Simulation summary

At the transition-state theory on ωB97M-V//r2SCAN+rVV10 level, tricarbonyl(trimethylenemethane)ruthenium adsorbed on a full inhibitor layer of butyl(dimethylamino)dimethylsilane (bound by SiMe2(nBu)(NMe2) + H* → SiC6H15* + C2H7N; 2.1 per nm²), less one molecule per cell, on a-SiO<sub>2</sub> (4.1 OH/nm²) (surface cell area 1.45 nm², p = 10 Pa) (remark: not checked against measurements; one patch of a glass that a learned potential made; the slab has a lower form; with estimated vibrations) shows a log10 of the equilibrium fractional coverage by the intact molecule at 250 °C, ignoring reactions of -7.4. At the transition-state theory on r2SCAN+rVV10 level, (tert-butyl)(dimethylamino)dimethylsilane adsorbed on a-HfO<sub>2</sub> (6.7 OH/nm²) (surface cell area 1.19 nm², p = 10 Pa) (remark: not checked against measurements; one patch of a glass that a learned potential made) shows a log10 of the equilibrium fractional coverage by the intact molecule at 250 °C, ignoring reactions of -4.7. According to transition-state theory on optB88-vdW//r2SCAN+rVV10, Mo(CO)6 adsorbed on a full inhibitor layer of aniline (bound by aniline + OH* → C6H6N* + H2O; 4.5 per nm²) on a-Al<sub>2</sub>O<sub>3</sub> (7.2 OH/nm²) (surface cell area 1.11 nm², p = 10 Pa) (remark: not checked against measurements; one patch of a glass that a learned potential made; the slab has a lower form; with estimated vibrations) has a log10 of the equilibrium fractional coverage by the intact molecule at 250 °C, ignoring reactions of -8.9. At the transition-state theory on ωB97M-V//r2SCAN+rVV10 level, H2 adsorbed on amorphous TiO<sub>2</sub> slab with a surface OH density of 4.1 nm⁻² bearing the O-Ru(CO)<sub>3</sub>(tmm·H)* species from addition of Ru(tmm)(CO)<sub>3</sub> to O-H* (surface cell area 1.46 nm², p = 10 Pa) (remark: not checked against measurements; one patch of a glass that a learned potential made) shows a log10 of the equilibrium fractional coverage by the intact molecule at 250 °C, ignoring reactions of -8.4. At the transition-state theory on rev-vdW-DF2//r2SCAN+rVV10 level, pyrrole adsorbed on bare Cu(111) (0.88 nm² cell, gas at 10 Pa) (remark: this method missed its lab check on desorption) shows a log10 of the equilibrium fractional coverage by the intact molecule at 250 °C, ignoring reactions of -6.3. According to transition-state theory on r2SCAN+rVV10, HfCl4 adsorbed on a full inhibitor layer of bis(dimethylamino)dimethylsilane (bound by SiMe2(NMe2)2 → SiC6H17N2* + ½ H2; 1.2 per nm²) on bare Pt(111) surface (surface cell area 1.67 nm², p = 10 Pa) (remark: not checked against measurements; with estimated vibrations) has a log10 of the equilibrium fractional coverage by the intact molecule at 250 °C, ignoring reactions of 0.0. According to transition-state theory on r2SCAN+rVV10, bis(cyclopentadienyl)ruthenium adsorbed on β-Si<sub>3</sub>N<sub>4</sub>(0001) slab carrying 6.0 OH and 6.0 NH surface groups per nm² (surface cell area 1.50 nm², p = 10 Pa) (remark: not checked against measurements; the slab has a lower form) has a log10 of the equilibrium fractional coverage by the intact molecule at 250 °C, ignoring reactions of -7.2. At the transition-state theory on r2SCAN+rVV10 level, HfCl4 adsorbed on a full inhibitor layer of butylphosphonic acid (bound by BuPO3H2 + OH* → PC4H10O3* + H2O; 5.6 per nm²) on Cu<sub>2</sub>O(100) with 5.6 bridging OH per 100 Å² (model for the native oxide on copper) (surface cell area 1.43 nm², p = 10 Pa) (remark: not checked against measurements; with estimated vibrations) shows a log10 of the equilibrium fractional coverage by the intact molecule at 250 °C, ignoring reactions of -10.3. At the transition-state theory on rev-vdW-DF2//r2SCAN+rVV10 level, methoxo(methyl)bis(methylcyclopentadienyl)hafnium adsorbed on a full inhibitor layer of acetic acid (bound by AcOH → C2H3O2* + ½ H2; 7.6 per nm²) on bare Ru(0001) surface (surface cell area 1.57 nm², p = 10 Pa) (remark: not checked against measurements; with estimated vibrations) shows a log10 of the equilibrium fractional coverage by the intact molecule at 250 °C, ignoring reactions of -11.0. According to transition-state theory on optB88-vdW//r2SCAN+rVV10, tricarbonyl(trimethylenemethane)ruthenium adsorbed on a full inhibitor layer of (dimethylamino)trimethylsilane (bound by SiMe3(NMe2) + H* → SiC3H9* + C2H7N; 3.0 per nm²) on monoclinic ZrO<sub>2</sub>(-111), hydroxylated (4.5 bridging OH per nm²) (surface cell area 1.33 nm², p = 10 Pa) (remark: not checked against measurements; with estimated vibrations) has a log10 of the equilibrium fractional coverage by the intact molecule at 250 °C, ignoring reactions of -8.8. At the transition-state theory on optB88-vdW//r2SCAN+rVV10 level, butanoic acid adsorbed on bare Mo(110) surface (surface cell area 1.12 nm², p = 10 Pa) (remark: not checked against measurements) shows a log10 of the equilibrium fractional coverage by the intact molecule at 250 °C, ignoring reactions of 0.0. According to transition-state theory on r2SCAN+rVV10, MoO2Cl2 adsorbed on a full inhibitor layer of ethanol (bound by EtOH + OH* → C2H5O* + H2O; 3.4 per nm²) on OH-terminated a-WO<sub>3</sub> (4.1 OH/nm²) as a model for tungsten native oxide (surface cell area 1.46 nm², p = 10 Pa) (remark: not checked against measurements; one patch of a glass that a learned potential made; with estimated vibrations) has a log10 of the equilibrium fractional coverage by the intact molecule at 400 °C, ignoring reactions of -7.5. According to transition-state theory on optB88-vdW//r2SCAN+rVV10, tetrakis(ethylmethylamido)hafnium adsorbed on a full inhibitor layer of ethanol (bound by EtOH → C2H5O* + ½ H2; 6.7 per nm²), less one molecule per cell, on bare W(110) surface (surface cell area 1.48 nm², p = 10 Pa) (remark: not checked against measurements; the reference layer relaxed to a lower form; with estimated vibrations) has a log10 of the equilibrium fractional coverage by the intact molecule at 250 °C, ignoring reactions of -7.2. According to transition-state theory on r2SCAN+rVV10, bis(tert-butylimido)bis(dimethylamido)molybdenum adsorbed on a full inhibitor layer of butylphosphonic acid (bound by BuPO3H2 → PC4H10O3* + ½ H2; 5.6 per nm²) on clean TiN (100) facet (surface cell area 1.78 nm², p = 10 Pa) (remark: not checked against measurements; its electronic state is in doubt; with estimated vibrations) has a log10 of the equilibrium fractional coverage by the intact molecule at 250 °C, ignoring reactions of -11.0. According to transition-state theory on ωB97M-V//r2SCAN+rVV10, bis(ethylcyclopentadienyl)ruthenium adsorbed on a full inhibitor layer of trimethoxy(propyl)silane (bound by Si(nPr)(OMe)3 + H* → SiC5H13O2* + CH4O; 1.6 per nm²), less one molecule per cell, on a-Ta<sub>2</sub>O<sub>5</sub> (4.7 OH/nm²) (surface cell area 1.27 nm², p = 10 Pa) (remark: not checked against measurements; one patch of a glass that a learned potential made; the slab has a lower form; with estimated vibrations) has a log10 of the equilibrium fractional coverage by the intact molecule at 250 °C, ignoring reactions of -3.6. According to transition-state theory on r2SCAN+rVV10, HfCl4 adsorbed on a full inhibitor layer of butylphosphonic acid (bound by BuPO3H2 + OH* → PC4H10O3* + H2O; 3.4 per nm²), less one molecule per cell, on amorphous MoO<sub>3</sub> slab with a surface OH density of 4.1 per nm², modeling the native oxide on molybdenum (surface cell area 1.46 nm², p = 10 Pa) (remark: not checked against measurements; one patch of a glass that a learned potential made; the reference layer relaxed to a lower form; with estimated vibrations) has a log10 of the equilibrium fractional coverage by the intact molecule at 250 °C, ignoring reactions of -0.5. At the transition-state theory on optB88-vdW//r2SCAN+rVV10 level, H2O adsorbed on a full inhibitor layer of bis(dimethylamino)dimethylsilane (bound by SiMe2(NMe2)2 → SiC6H17N2* + ½ H2; 0.7 per nm²) on bare Co(0001) surface (surface cell area 1.47 nm², p = 10 Pa) (remark: r2SCAN+rVV10 missed its lab check on layers' densities and losses) shows a log10 of the equilibrium fractional coverage by the intact molecule at 250 °C, ignoring reactions of -7.3.